Calculated properties

We ran HISS+SOC on a thin film exposing the (101̄0) face of Sn₂Pd₆Si (approximately 12 Å thick, indexed in the ordered unit cell, with Pt on the outermost Pd sites) and found that its calculated energy gap is 0.00 eV.
We ran r²SCAN+D3(BJ)-ATM on As incorporated on the Se sublattice (site 1 of 2) in monoclinic CuSe₂Br (P2₁/c) (substitution level 1/16) and found that its net spin magnetic moment per cell is 1 μ_B and its maximum spin magnetic moment on a single atom is 0.185 μ_B.
We ran HSE06 on a (112̄0) slab of trigonal ZnPt₂Ge₂ (P3̄m1) (film thickness 8.6 Å) and found that its WF is 4.49 eV.
We ran HSE06 on a neutral missing Pb atom (site 1 of 3) in orthorhombic Pb₃MgS₂Se₂ (Pmm2) (supercell size: 32 atoms) and found that its calculated max. energy gap near EF is 0.756 eV and its calculated energy of the lowest unoccupied state relative to the highest occupied state is 0.000 eV.
When a two-dimensional structure of rhombohedral Po₂Bi₂S (R3̄m) (N = 2 layers) is calculated with SG4, the VBM depth below vacuum is 4.64 eV.
We ran PBEsol on a (100) slab of orthorhombic CdSr₂Sb₂ (Cmc2₁) (film thickness 7.1 Å) and found that its surface energy per unit area is 0.79 J/m².
When full-Heusler Pd₂MgSb is calculated with PET-MAD-S 1.6 (machine-learned potential), the volume is 17.2 A^3/atom.
We ran HSE06 on a neutral missing Ga atom (site 3 of 3) in tetragonal Ga₆PAs₅ (P4̄m2) (24-site supercell, all Δμ = 0 relative to the elemental phases) (remark: doubtful: it includes the strain energy of another functional's geometry) and found that its formation energy E_f is 4.64 eV.
We ran r²SCAN+SOC on Hf incorporated on the Sc sublattice (8-fold site) in hexagonal Sc₅Si₃ (P6₃/mcm) (substitution level 1/30) and found that its density of states within about 0.4 eV of the Fermi energy is 0.616 states/eV per atom.
We ran HSE06 on a (100) slab of orthorhombic CdMg₂S₂Se (Cmc2₁) (film thickness 18.5 Å) and found that its average nearest-neighbor distance is 2.457 Å, its film thickness measured between the outermost atomic centers is 16.93 Å and its smallest interatomic separation is 2.355 Å.
We ran r2SCAN on monoclinic Ni₃Fe₅Mn₂ (P2/m) and found that its lattice constant a is 4.469 Å, its lattice parameter b is 2.589 Å and its c-axis lattice parameter is 10.50 Å.
When triclinic Hg₄Cd₂Se₅S (P1) is calculated with MACE-MPA-0+D3(BJ) (machine-learned potential), the bulk modulus is 45 GPa.
When Bi incorporated on the Sb sublattice (next to 2 Mo, 3 Sb and 1 V) in monoclinic MoVSb₄ (Cm) (substitution level 1/24) is calculated with LDA (remark: doubtful: it includes the strain energy of another functional's geometry), the substitutional energy is 0.67 eV.
When tetragonal PtMg₂SrSi (I4mm) is calculated with LDA, the density of states within about 0.4 eV of the Fermi energy is 0.433 states/eV per atom.
When a (112̄0) slab of rhombohedral Sr₂P (R3̄m) (film thickness 6.7 Å) is calculated with r2SCAN, the surface energy per unit area is 0.64 J/m².
When a neutral missing Zr atom (7-fold site) in hexagonal Zr₅Si₄ (P6₃/mcm) (Si-rich case, periodic cell with 36 atoms) is calculated with LDA (remark: doubtful: it includes the strain energy of another functional's geometry), the formation energy E_f is 2.67 eV.
We ran PBEsol+DMFT on Mn2Si3Ge (Amm2) and found that its largest lasting magnetic moment of any d shell in the paramagnetic regime is 0.924 μ_B and its max. instantaneous d moment is 1.988 μ_B.
We ran r²SCAN+D4 on a neutral missing As atom (next to 3 Al and 1 Ga) in monoclinic Al₂Ga₃P₂As₃ (Cm) (supercell size: 30 atoms) and found that its net spin magnetic moment per cell is 1 μ_B and its maximum spin magnetic moment on a single atom is 0.124 μ_B.
We ran HSEsol on a (100) slab of monoclinic In₂PSb (C2) (film thickness 17.5 Å) (remark: doubtful: the k-mesh, or the interpolation on it, may be too coarse) and found that its calculated energy gap is 1.17 eV.
We ran HSE06 on Ni3AuSn2Sb (P1) and found that its density of states within about 0.4 eV of the Fermi energy is 0.334 states/eV per atom.
We ran PBEsol on a (112̄0) slab of trigonal Ga₂Cu₂ScY (P3̄m1) (film thickness 6.4 Å) and found that its surface energy per unit area is 1.74 J/m².
We ran r2SCAN on neutral O in an interstitial position in tetragonal InCrHf₂ (P4/mmm) (supercell size: 32 atoms) and found that its displacement d_max of the most displaced host atom is 0.484 Å.
We ran PET-OMat-S (machine-learned potential) on monoclinic Al₄Cu₄WTa₃ (Cm) and found that its bulk modulus is 169 GPa.
We ran HSE06 on Ruddlesden-Popper Sr2SnO4 (I4/mmm) and found that its volume is 14.8 A^3/atom.
We ran vdW-DF3-opt1 on Ba3MgLa3Se8 (R-3m) and found that its density of states within about 0.4 eV of the Fermi energy is 0.248 states/eV per atom.
When a neutral Pd-on-Ge antisite defect (next to 6 Nb and 3 Pd) in hexagonal PdNbGe (P6̄2m) (supercell size: 27 atoms) is calculated with r2SCAN, the density of states within about 0.4 eV of the Fermi energy is 0.663 states/eV per atom.
When Al incorporated on the Sn sublattice in trigonal SnPtLa (P31m) (substitution level 1/9) is calculated with PBEsol, the substitutional energy is 0.01 eV.
We ran r²SCAN+D4 on a two-dimensional structure of orthorhombic AuF₂ (Cmce) (N = 4 layers) (remark: doubtful: the k-mesh, or the interpolation on it, may be too coarse) and found that its density of states within about 0.2 eV of the Fermi energy is 0.372 states/eV per atom.
When the (11-20) surface of NaBC (P63/mmc) (4.2 Å film) is calculated with HSE06, the surface energy per unit area is 1.77 J/m².
When a neutral missing Li atom (4-fold site) in orthorhombic Li₂SO₄ (Cmcm) (42-site supercell, all Δμ = 0 relative to the elemental phases) is calculated with r²SCAN+rVV10 (remark: doubtful: it includes the strain energy of another functional's geometry), the formation energy E_f is 5.56 eV.
When Fe5Co3Pd2 (P4/mmm) is calculated with r2SCAN, the lowest q = 0 optical phonon frequency ν_opt (minus sign if imaginary) is 68.75 cm-1.
We ran SevenNet-0 (machine-learned potential) on orthorhombic Ga₂AuPt (Pmc2₁) (remark: doubtful: it relaxed to a cell whose proportions differ from the given one's by over 8%) and found that its ΔHf is -0.46 eV/atom.